Computed values

Formula & Method & Remark & Result \\
\hline
gas-phase reaction between MoBr$_{4}$ and atomic H yielding MoBr$_{3}$ and HBr by abstraction & CCSD(T)//ωB97X-D3(BJ) & the same calculation in ωB97M-V missed its lab check on activation energies; its basis overbinds saddles with such heavy atoms, so the barrier is probably too low & enthalpic barrier on the quartet potential energy surface at 298 K with respect to infinitely separated reactants 12.9 kJ/mol \\
the gas-phase reaction AlH3(NMe3) + HF → AlH2F(NMe3) + H2 & ωB97M-V//PBE0-D3(BJ) & not checked against measurements; the reactants first form a complex; the barrier from the reactants' complex may be much higher & ΔH‡ (298 K), one step, relative to separated reactants -4.8 kJ/mol; one-step free-energy barrier at T = 298 K and p = 1 bar, measured from the isolated reactants 36 kJ/mol; one-step free-energy barrier at T = 500 K and p = 1 bar, measured from the isolated reactants 64 kJ/mol; one-step free-energy barrier at T = 700 K and p = 1 bar, measured from the isolated reactants 93 kJ/mol \\
the gas-phase reaction InEt → InH + C2H4 & CCSD(T)//PBE0-D3(BJ) & not checked against measurements & enthalpy of activation, ΔH‡, at T = 298 K for one step 103.7 kJ/mol \\
gas-phase reaction Al(CH3CH(CH3)O)Cl2 → AlHCl2 + CH3C(CH3)O & r²SCAN-D4//PBE0-D3(BJ) & the same calculation in ωB97M-V missed its lab check on main-group barriers; the saddle lies below the separated products & ΔH‡ at 298 K for one step 103.4 kJ/mol \\